Relaxed structures from a DFT study of Co substituting for Sc at the coincidence interface of Al3Sc(111) with O-terminated α-quartz SiO2(0001)

They can include metastable forms and reference structures, such as a clean host or a free molecule. Learned potentials proposed many of the starting structures, and made any amorphous part.

A periodic cell (Al60CoO48Sc19Si20), relaxed in r2SCAN with the first 24 atoms held:
148
Lattice="8.6688 5.0049 0 -8.6688 5.0049 0 -0.9895 0.6145 26.0755" pbc="T T T"
Si -1.861 3.516 21.544
Si -6.321 6.066 21.567
Si 2.376 6.011 21.687
Si -1.43 8.113 21.749
O 2.099 2.583 21.96
O -2.145 4.993 22.058
O 1.904 7.372 22.425
O -1.345 9.436 22.685
O -1.459 2.54 22.798
O 2.559 5.065 23.048
O -6.461 5.19 22.994
O -0.917 7.055 22.97
Al 2.22 3.282 23.623
Al -2.137 5.674 23.707
Al 2.312 8.431 23.849
Sc 6.624 5.895 24.072
Al -0.446 3.307 24.202
Sc 0.767 5.935 24.161
Al -0.732 8.459 24.285
Al -3.807 3.241 24.42
Al 3.835 5.717 24.376
Sc -4.898 5.806 24.434
Al -7.719 5.936 24.428
Al -3.647 8.241 24.405
Sc -1.051 3.62 0.391
Al 3.348 6.054 0.421
Sc 1.843 8.513 0.436
Al 0.369 1.09 0.507
Al 1.871 3.612 0.485
Al 0.393 6.067 0.493
Al -1.084 8.596 0.473
Sc 4.709 3.527 0.647
Al -3.933 3.577 0.644
Al -5.392 6.045 0.573
Al 6.21 6.048 0.57
Al -2.507 6.095 0.613
Al 0.405 4.415 2.845
Al 1.858 6.916 2.849
Al -1.022 1.923 2.866
Sc 1.862 1.927 2.879
Al -5.375 4.409 2.888
Al -2.458 4.392 2.903
Al 3.293 4.422 2.882
Al 6.205 4.421 2.923
Al -3.913 6.899 2.928
Sc -1.022 6.93 2.871
Sc 4.748 6.901 2.916
Al 0.416 9.433 2.86
Al 0.415 2.769 5.248
Al 3.322 2.76 5.245
Al -6.793 5.275 5.227
Sc 1.875 5.263 5.186
Sc 7.654 5.272 5.249
Al -2.445 7.756 5.25
Al 0.433 7.767 5.217
Al 3.329 7.764 5.244
Al -2.451 2.764 5.3
Sc -3.895 5.254 5.254
Al -1.011 5.257 5.255
Al 4.773 5.262 5.257
Al 3.397 6.136 7.539
Sc 1.883 8.636 7.54
Al 0.416 1.115 7.62
Al 1.909 3.624 7.569
Sc 4.805 3.571 7.596
Al -5.31 6.083 7.595
Al -2.449 6.077 7.635
Al 0.483 6.114 7.564
Al -1 8.612 7.585
Al -3.87 3.582 7.72
Sc -0.962 3.642 7.682
Al 6.194 6.126 7.753
Al 3.429 4.529 9.796
Al 2.077 7.038 9.798
Sc 1.916 2.001 9.896
Al -5.333 4.415 9.944
Al -3.884 6.861 9.934
Sc -0.901 6.922 9.915
Al 0.412 9.473 9.893
Al -1.048 1.931 10.055
Al 0.502 4.479 10.094
Al 6.223 4.451 10.187
Al -2.478 4.344 10.253
Co 2.159 5.526 11.5
Al 4.477 5.437 12.041
Al -7.115 5.382 12.055
Al -2.348 7.329 12.078
Al 2.417 7.693 12.49
Al 2.11 3.443 12.608
Sc -4.369 4.922 12.567
Al 0.161 6.307 12.661
Sc -1.069 1.839 12.922
O -8.574 5.225 13.315
O -3.416 6.653 13.349
O 5.546 6.223 13.444
O 0.52 3.134 13.469
O -4.842 3.126 13.634
O 1.001 7.782 13.743
O 3.197 3.198 13.998
O -0.67 5.463 13.981
Si 4.509 6.936 14.515
Si -4.392 7.195 14.543
Si 0.333 9.083 14.466
Si 0.024 4.19 14.617
O -5.061 5.773 15.039
O 3.465 5.834 15.049
O -1.078 8.614 15.093
O -1.081 3.137 15.235
O -7.462 4.817 15.623
O 1.133 4.636 15.702
O -3.494 7.782 15.735
O -3.463 2.557 15.825
Si 2.472 5.367 16.236
Si -6.086 5.399 16.253
Si -2.085 8.277 16.313
Si -2.109 3.109 16.491
O -5.468 4.199 17.13
O -2.257 4.6 17.064
O 6.297 4.644 17.108
O 2.114 6.728 17.051
O 3.182 4.296 17.217
O -6.264 6.724 17.175
O -1.486 7.137 17.289
O -1.55 2.095 17.61
Si 2.787 7.883 17.96
Si 2.795 3.003 18.112
Si -1.685 5.736 18.074
Si 6.96 5.605 18.215
O -0.246 5.289 18.638
O 4.141 7.323 18.635
O -0.267 9.995 18.58
O 1.516 3.375 19.019
O -4.605 7.693 19.066
O 1.73 8.297 19.099
O -2.758 5.871 19.268
O 5.999 5.681 19.517
Si 0.589 9.24 19.723
Si 0.477 4.36 19.755
Si 4.853 6.741 19.96
Si -3.762 6.796 20.128
O -0.632 3.46 20.484
O -0.376 8.24 20.545
O -7.413 5.407 20.592
O -3.176 2.926 20.809
O 1.199 5.372 20.801
O 3.749 5.994 20.867
O -4.82 5.88 20.954
O -2.874 7.74 21.12

A periodic cell (Al60CoO48Sc19Si20, net moment 0.7 μB), relaxed in r2SCAN with the first 24 atoms held:
148
Lattice="8.6688 5.0049 0 -8.6688 5.0049 0 -0.9895 0.6145 26.0755" pbc="T T T"
Si -1.861 3.516 21.544
Si -6.321 6.066 21.567
Si 2.376 6.011 21.687
Si -1.43 8.113 21.749
O 2.099 2.583 21.96
O -2.145 4.993 22.058
O 1.904 7.372 22.425
O -1.345 9.436 22.685
O -1.459 2.54 22.798
O 2.559 5.065 23.048
O -6.461 5.19 22.994
O -0.917 7.055 22.97
Al 2.22 3.282 23.623
Al -2.137 5.674 23.707
Al 2.312 8.431 23.849
Sc 6.624 5.895 24.072
Al -0.446 3.307 24.202
Sc 0.767 5.935 24.161
Al -0.732 8.459 24.285
Al -3.807 3.241 24.42
Al 3.835 5.717 24.376
Sc -4.898 5.806 24.434
Al -7.719 5.936 24.428
Al -3.647 8.241 24.405
Sc -1.07 3.579 0.412
Al 3.326 6.008 0.443
Sc 1.827 8.469 0.446
Al 0.357 1.051 0.531
Al 1.846 3.572 0.521
Al 0.376 6.022 0.514
Al -1.101 8.556 0.493
Al -5.409 5.997 0.606
Al 6.188 6.009 0.586
Al -2.525 6.057 0.63
Al -3.953 3.532 0.653
Sc 4.686 3.487 0.668
Sc 1.832 1.847 2.944
Al -1.048 1.855 2.89
Al -5.411 4.328 2.926
Al -2.49 4.324 2.926
Al 0.374 4.341 2.896
Al 3.248 4.351 2.934
Al 1.829 6.831 2.886
Sc 4.714 6.82 2.936
Sc -1.056 6.86 2.906
Al 0.39 9.355 2.885
Al 6.163 4.345 2.954
Al -3.95 6.826 2.972
Al 0.398 7.664 5.248
Al -2.476 2.667 5.287
Al 0.396 2.662 5.324
Al 3.271 2.661 5.344
Sc -3.951 5.146 5.309
Al -6.837 5.166 5.288
Al -1.052 5.163 5.288
Sc 1.842 5.164 5.317
Al 4.734 5.164 5.327
Sc 7.622 5.168 5.258
Al 3.297 7.649 5.291
Al -2.508 7.658 5.308
Sc 1.85 8.421 7.586
Al -1.037 8.478 7.59
Al 0.417 0.95 7.688
Al -3.94 3.484 7.694
Sc -1.078 3.52 7.67
Sc 4.743 3.521 7.712
Al -5.479 6.02 7.727
Al -2.577 5.972 7.678
Al 0.394 5.957 7.663
Al 3.291 5.98 7.726
Al 6.211 6.009 7.661
Al 1.829 3.449 7.795
Al -5.499 4.392 9.917
Sc -1.107 6.761 9.93
Al 0.405 9.21 9.889
Al -0.688 1.779 10.036
Al 6.39 4.443 9.968
Al -4.061 6.799 10.028
Co 2.179 2.412 10.113
Al 0.513 4.318 10.079
Sc 4.776 6.885 10.056
Al 3.356 4.448 10.224
Al 1.798 6.754 10.173
Al -2.248 4.16 10.35
Al -7.183 5.643 11.759
Al -2.532 7.612 12.133
Al 5.157 4.955 12.243
Al 2.371 8.18 12.3
Al 2.277 3.079 12.397
Sc -4.156 4.935 12.399
Al -0.041 6.83 12.533
Sc -1.1 2.132 12.851
O 0.666 3.398 13.22
O -8.602 5.514 13.244
O -3.346 6.54 13.387
O -4.846 3.137 13.45
O 5.678 6.272 13.488
O 1.005 8.091 13.566
O 3.214 3.119 13.895
O -0.334 5.74 13.862
Si 0.188 4.371 14.439
Si 4.531 7.019 14.4
Si 0.328 9.362 14.372
Si -4.338 7.18 14.515
O 3.488 5.906 14.939
O -1.04 3.369 14.979
O -1.012 8.756 15.038
O -4.986 5.822 15.141
O 1.23 4.648 15.635
O -7.46 5.029 15.554
O -3.449 7.915 15.629
O -3.431 2.736 15.665
Si 2.538 5.431 16.176
Si -2.043 8.387 16.232
Si -2.033 3.24 16.295
Si -6.092 5.516 16.275
O -2.167 4.694 16.954
O 6.316 4.737 17.04
O 2.148 6.793 16.965
O -5.552 4.285 17.149
O 3.242 4.387 17.192
O -6.267 6.836 17.197
O -1.467 7.231 17.211
O -1.471 2.17 17.37
Si 2.737 7.943 17.939
Si -1.687 5.836 18.009
Si 2.801 3.12 18.111
Si 6.987 5.735 18.107
O 4.091 7.423 18.635
O -0.269 10.105 18.555
O -0.282 5.405 18.663
O 1.499 3.512 18.97
O 1.632 8.296 19.047
O -4.634 7.807 19.106
O -2.82 5.953 19.152
O 6.011 5.842 19.394
Si 0.437 4.435 19.747
Si 0.545 9.289 19.692
Si 4.824 6.806 19.931
Si -3.784 6.84 20.102
O -0.659 3.486 20.444
O -0.424 8.292 20.512
O -7.412 5.41 20.587
O -3.204 2.945 20.838
O 1.163 5.396 20.833
O 3.731 6.004 20.82
O -4.831 5.897 20.916
O -2.873 7.727 21.123

A periodic cell (Al60CoO48Sc19Si20, net moment 1.7 μB), relaxed in r2SCAN with the first 24 atoms held:
148
Lattice="8.6688 5.0049 0 -8.6688 5.0049 0 -0.9895 0.6145 26.0755" pbc="T T T"
Si -1.861 3.516 21.544
Si -6.321 6.066 21.567
Si 2.376 6.011 21.687
Si -1.43 8.113 21.749
O 2.099 2.583 21.96
O -2.145 4.993 22.058
O 1.904 7.372 22.425
O -1.345 9.436 22.685
O -1.459 2.54 22.798
O 2.559 5.065 23.048
O -6.461 5.19 22.994
O -0.917 7.055 22.97
Al 2.22 3.282 23.623
Al -2.137 5.674 23.707
Al 2.312 8.431 23.849
Sc 6.624 5.895 24.072
Al -0.446 3.307 24.202
Sc 0.767 5.935 24.161
Al -0.732 8.459 24.285
Al -3.807 3.241 24.42
Al 3.835 5.717 24.376
Sc -4.898 5.806 24.434
Al -7.719 5.936 24.428
Al -3.647 8.241 24.405
Sc -1.081 3.612 0.4
Al 3.315 6.043 0.435
Sc 1.813 8.5 0.449
Al 0.34 1.079 0.518
Al 1.831 3.61 0.511
Al 0.361 6.056 0.513
Al -1.116 8.585 0.486
Al -3.967 3.557 0.648
Al -5.419 6.025 0.592
Al 6.176 6.038 0.582
Al -2.544 6.083 0.636
Sc 4.669 3.518 0.66
Al -1.077 1.911 2.871
Sc 1.805 1.903 2.901
Al -5.435 4.381 2.915
Al -2.517 4.377 2.925
Al 0.348 4.398 2.887
Al 3.217 4.408 2.911
Al 6.141 4.401 2.942
Sc -1.082 6.915 2.918
Al 1.801 6.894 2.89
Sc 4.685 6.877 2.929
Al 0.362 9.409 2.883
Al -3.976 6.878 2.957
Sc 7.579 5.249 5.249
Al -2.525 2.74 5.287
Al 0.345 2.745 5.281
Al 3.23 2.733 5.277
Al -6.877 5.232 5.253
Sc -3.972 5.227 5.302
Al -1.087 5.243 5.316
Al 4.688 5.239 5.292
Sc 1.793 5.251 5.297
Al -2.528 7.73 5.305
Al 0.356 7.743 5.269
Al 3.256 7.727 5.288
Al 0.307 1.011 7.641
Sc 4.603 3.582 7.628
Al -5.416 6.058 7.62
Al -1.093 8.524 7.622
Sc 1.833 8.571 7.598
Sc -1.107 3.527 7.675
Al -3.967 3.584 7.696
Al 1.753 3.614 7.664
Al 6.106 6.042 7.652
Al 3.215 6.073 7.714
Al -2.506 6.091 7.757
Al 0.287 6.105 7.766
Al 6.252 4.252 9.825
Sc 1.793 1.929 9.89
Al -3.942 6.848 9.946
Al 0.284 9.238 9.95
Al -5.484 4.373 9.969
Al -1.1 1.793 10.066
Al 0.332 4.42 10.099
Co -1.071 6.487 10.121
Al 1.65 6.831 10.134
Sc 4.681 6.928 10.056
Al -2.445 4.39 10.246
Al 3.225 4.436 10.235
Al -2.432 7.515 12.019
Al -7.136 5.365 12.052
Al 5.285 4.957 12.156
Al -0.017 6.695 12.391
Al 2.398 7.966 12.391
Al 2.277 2.941 12.452
Sc -4.295 4.879 12.48
Sc -0.93 1.971 12.915
O -3.309 6.508 13.316
O -4.764 2.979 13.448
O 0.731 3.241 13.362
O -8.552 5.297 13.367
O 5.808 6.153 13.534
O -0.395 5.561 13.674
O 1.029 7.842 13.672
O 3.323 3.125 13.867
Si 0.183 4.321 14.45
Si 4.63 6.89 14.416
Si -4.269 7.137 14.479
Si 0.392 9.125 14.479
O -1.017 3.323 15.041
O 3.569 5.798 14.954
O -4.967 5.767 15.061
O -0.966 8.615 15.158
O 1.202 4.743 15.618
O -7.363 4.824 15.618
O -3.398 2.652 15.688
O -3.419 7.81 15.657
Si 2.559 5.426 16.173
Si -2.021 3.182 16.337
Si -6.015 5.45 16.262
Si -2.045 8.306 16.312
O 2.219 6.823 16.926
O -2.184 4.634 16.996
O 6.294 4.677 17.081
O -6.242 6.802 17.128
O -5.409 4.296 17.202
O 3.203 4.36 17.203
O -1.49 7.174 17.319
O -1.462 2.112 17.413
Si 2.806 7.941 17.939
Si 2.814 3.058 18.093
Si 6.989 5.675 18.138
Si -1.678 5.751 18.063
O -0.244 5.316 18.646
O 4.131 7.362 18.639
O -0.26 10.045 18.555
O 1.529 3.415 19
O -4.593 7.722 19.049
O 1.679 8.288 19.033
O -2.784 5.854 19.232
O 6.036 5.791 19.443
Si 0.575 9.256 19.695
Si 0.474 4.372 19.753
Si 4.849 6.771 19.952
Si -3.763 6.799 20.107
O -0.641 3.461 20.465
O -0.388 8.266 20.532
O -7.396 5.398 20.576
O -3.195 2.939 20.832
O 1.191 5.372 20.812
O 3.746 5.994 20.846
O -4.824 5.893 20.939
O -2.865 7.731 21.102

A periodic cell (Al60CoO48Sc19Si20, net moment 1.1 μB), relaxed in r2SCAN with the first 24 atoms held:
148
Lattice="8.6688 5.0049 0 -8.6688 5.0049 0 -0.9895 0.6145 26.0755" pbc="T T T"
Si -1.861 3.516 21.544
Si -6.321 6.066 21.567
Si 2.376 6.011 21.687
Si -1.43 8.113 21.749
O 2.099 2.583 21.96
O -2.145 4.993 22.058
O 1.904 7.372 22.425
O -1.345 9.436 22.685
O -1.459 2.54 22.798
O 2.559 5.065 23.048
O -6.461 5.19 22.994
O -0.917 7.055 22.97
Al 2.22 3.282 23.623
Al -2.137 5.674 23.707
Al 2.312 8.431 23.849
Sc 6.624 5.895 24.072
Al -0.446 3.307 24.202
Sc 0.767 5.935 24.161
Al -0.732 8.459 24.285
Al -3.807 3.241 24.42
Al 3.835 5.717 24.376
Sc -4.898 5.806 24.434
Al -7.719 5.936 24.428
Al -3.647 8.241 24.405
Sc -1.064 3.587 0.4
Al 3.334 6.018 0.429
Sc 1.83 8.475 0.442
Al 0.357 1.055 0.512
Al 1.852 3.579 0.497
Al 0.378 6.031 0.502
Al -1.1 8.561 0.479
Al -3.949 3.538 0.642
Al -5.401 6.001 0.585
Al 6.194 6.014 0.573
Al -2.517 6.062 0.616
Sc 4.689 3.492 0.651
Al -1.044 1.861 2.869
Sc 1.838 1.856 2.883
Al -5.404 4.337 2.903
Al -2.483 4.329 2.903
Al 0.384 4.351 2.866
Al 3.264 4.36 2.903
Al 6.172 4.355 2.93
Al -3.941 6.837 2.937
Al 1.836 6.847 2.87
Sc 4.72 6.834 2.911
Sc -1.047 6.868 2.879
Al 0.395 9.364 2.866
Al -6.828 5.169 5.242
Al -1.038 5.165 5.25
Sc 7.627 5.183 5.238
Al 0.412 7.675 5.227
Al -2.476 2.672 5.268
Al 0.399 2.68 5.254
Al 3.29 2.672 5.26
Sc -3.933 5.155 5.265
Sc 1.859 5.179 5.256
Al 4.744 5.178 5.285
Al -2.488 7.667 5.256
Al 3.306 7.662 5.276
Al -1.041 8.5 7.543
Al 0.365 0.986 7.616
Al 1.854 3.524 7.623
Sc 4.739 3.47 7.647
Al -5.377 5.971 7.578
Al -2.517 5.952 7.612
Al 0.421 5.971 7.576
Sc 1.845 8.463 7.612
Al -3.923 3.473 7.667
Sc -1.029 3.503 7.651
Al 3.323 5.985 7.678
Al 6.189 6.001 7.659
Sc -0.995 6.828 9.826
Sc 1.894 1.855 9.865
Al -5.427 4.289 9.936
Al 0.411 9.323 9.887
Al 6.205 4.316 9.959
Al -3.961 6.728 9.952
Al -0.982 1.784 10.149
Al 0.443 4.332 10.085
Sc 4.757 6.837 10.094
Al -2.41 4.284 10.179
Al 3.34 4.327 10.157
Al 1.861 6.71 10.185
Co -1.031 8.852 11.814
Al -7.322 5.414 12.117
Al -2.394 7.038 12.102
Al 2.397 2.952 12.421
Sc -4.276 4.785 12.44
Al 5.212 4.504 12.491
Al 0.169 6.63 12.517
Al 2.42 7.972 12.477
O -0.016 9.996 13.257
O -4.696 2.965 13.428
O 3.994 3.292 13.428
O -0.255 5.303 13.522
O -3.183 6.213 13.508
O 5.49 5.825 13.566
O 1.379 3.256 13.774
O 1.148 7.725 13.816
Si 4.597 6.812 14.437
Si 0.332 4.198 14.518
Si -4.148 7.128 14.46
Si 0.356 9.026 14.497
O -5.254 6.049 14.942
O -0.851 3.278 15.146
O 3.388 5.928 15.053
O -0.941 8.417 15.215
O -3.313 2.599 15.624
O -7.483 4.889 15.592
O -3.423 7.755 15.726
O 1.03 4.948 15.792
Si -6.152 5.558 16.219
Si -1.953 3.158 16.3
Si 2.433 5.531 16.292
Si -2.035 8.262 16.377
O -2.208 4.612 16.977
O -5.44 4.375 17.061
O 6.314 4.678 17.051
O 2.158 6.901 17.105
O 3.146 4.403 17.232
O -6.342 6.845 17.176
O -1.539 7.164 17.436
O -1.479 2.127 17.463
Si 2.835 8.084 17.954
Si 2.796 3.091 18.117
Si -1.706 5.689 18.076
Si 6.963 5.684 18.134
O 4.185 7.535 18.635
O -0.299 10.048 18.583
O -0.267 5.283 18.672
O -4.577 7.705 19.018
O 1.562 3.433 19.088
O 1.775 8.478 19.097
O -2.815 5.773 19.254
O 5.967 5.784 19.412
Si 0.561 9.312 19.729
Si 0.464 4.372 19.788
Si 4.83 6.816 19.923
Si -3.764 6.778 20.088
O -0.643 3.438 20.48
O -7.481 5.472 20.636
O -0.363 8.268 20.551
O 3.696 6.026 20.777
O -3.202 2.916 20.878
O 1.147 5.378 20.867
O -4.84 5.886 20.924
O -2.854 7.71 21.086

A periodic cell (Al60CoO48Sc19Si20, net moment 1.2 μB), relaxed in r2SCAN with the first 24 atoms held:
148
Lattice="8.6688 5.0049 0 -8.6688 5.0049 0 -0.9895 0.6145 26.0755" pbc="T T T"
Si -1.861 3.516 21.544
Si -6.321 6.066 21.567
Si 2.376 6.011 21.687
Si -1.43 8.113 21.749
O 2.099 2.583 21.96
O -2.145 4.993 22.058
O 1.904 7.372 22.425
O -1.345 9.436 22.685
O -1.459 2.54 22.798
O 2.559 5.065 23.048
O -6.461 5.19 22.994
O -0.917 7.055 22.97
Al 2.22 3.282 23.623
Al -2.137 5.674 23.707
Al 2.312 8.431 23.849
Sc 6.624 5.895 24.072
Al -0.446 3.307 24.202
Sc 0.767 5.935 24.161
Al -0.732 8.459 24.285
Al -3.807 3.241 24.42
Al 3.835 5.717 24.376
Sc -4.898 5.806 24.434
Al -7.719 5.936 24.428
Al -3.647 8.241 24.405
Sc -1.064 3.62 0.389
Al 3.333 6.053 0.423
Sc 1.83 8.508 0.44
Al 0.356 1.089 0.506
Al 1.852 3.615 0.492
Al 0.377 6.065 0.497
Al -1.099 8.594 0.475
Al -3.948 3.57 0.64
Al -5.403 6.041 0.574
Al 6.193 6.045 0.571
Al -2.523 6.093 0.615
Sc 4.69 3.529 0.651
Al -1.047 1.922 2.856
Sc 1.837 1.917 2.873
Al -5.405 4.397 2.895
Al -2.483 4.388 2.898
Al 0.378 4.412 2.858
Al 3.254 4.422 2.891
Al 6.17 4.415 2.926
Al -3.942 6.893 2.931
Sc -1.05 6.932 2.871
Al 1.834 6.909 2.864
Sc 4.716 6.891 2.904
Al 0.392 9.425 2.86
Al 0.392 2.77 5.231
Al 3.284 2.763 5.244
Al -6.831 5.259 5.223
Al -1.041 5.26 5.244
Sc 1.845 5.278 5.248
Sc 7.618 5.268 5.236
Al 0.401 7.765 5.219
Al -2.477 2.759 5.252
Sc -3.93 5.235 5.258
Al 4.731 5.269 5.28
Al -2.496 7.752 5.252
Al 3.297 7.751 5.257
Al -5.377 6.088 7.539
Al -1.055 8.585 7.549
Al 0.372 1.078 7.572
Sc -1.026 3.596 7.626
Al 1.834 3.642 7.573
Sc 4.701 3.609 7.636
Al -2.511 6.067 7.616
Al 0.411 6.096 7.616
Al 6.174 6.101 7.643
Sc 1.856 8.592 7.577
Al -3.912 3.585 7.667
Al 3.286 6.11 7.682
Sc 1.877 1.992 9.82
Al 0.352 9.385 9.811
Al -5.392 4.424 9.934
Al 6.281 4.458 9.932
Al -3.946 6.886 9.883
Sc -1.04 6.922 9.904
Al -1.004 1.938 10.067
Al 0.42 4.479 10.06
Sc 4.761 6.935 10.051
Al -2.442 4.421 10.23
Al 3.246 4.505 10.227
Al 1.833 6.965 10.216
Co -5.23 5.896 11.801
Al -7.561 5.607 11.943
Al -2.681 7.377 12.129
Al 5.126 4.856 12.28
Al 2.213 3.036 12.509
Al -5.978 3.517 12.485
Al -0.015 6.94 12.549
Sc -1.233 2.197 12.951
O 0.568 3.412 13.249
O -3.694 6.358 13.21
O -8.788 5.518 13.34
O 5.627 6.174 13.512
O 1.048 8.221 13.494
O -4.9 3.002 13.719
O -0.26 5.817 13.875
O 3.064 3.016 14.052
Si 0.355 9.382 14.438
Si 0.125 4.404 14.467
Si 4.496 6.862 14.521
Si -4.39 7.075 14.49
O -1.158 3.426 14.966
O 3.486 5.702 15.024
O -0.847 8.68 15.205
O -3.311 7.947 15.322
O -7.382 5.156 15.484
O -4.836 5.87 15.465
O 1.133 4.571 15.706
O -3.402 2.473 15.804
Si 2.516 5.235 16.23
Si -2.053 8.318 16.216
Si -2.044 3.13 16.346
Si -6.064 5.444 16.382
O -5.646 4.062 17.069
O 3.231 4.109 17.137
O -2.229 4.537 17.078
O 6.278 4.639 17.073
O 2.159 6.548 17.116
O -1.616 7.108 17.193
O -1.355 2.053 17.345
O -6.342 6.6 17.48
Si -1.748 5.745 18.045
Si 2.735 7.787 17.976
Si 7.015 5.64 18.101
Si 2.769 2.981 18.2
O -0.247 9.976 18.529
O 4.135 7.365 18.647
O -0.309 5.398 18.679
O 1.496 3.518 19.011
O 1.678 8.207 19.113
O -2.845 5.882 19.218
O -4.649 7.766 19.194
O 6.064 5.809 19.409
Si 0.585 9.233 19.7
Si 0.427 4.443 19.761
Si 4.86 6.758 19.945
Si -3.78 6.798 20.159
O -0.658 3.483 20.456
O -0.405 8.269 20.533
O -7.39 5.394 20.565
O -3.194 2.915 20.85
O 1.152 5.408 20.844
O 3.744 5.978 20.835
O -4.812 5.861 20.991
O -2.871 7.718 21.145
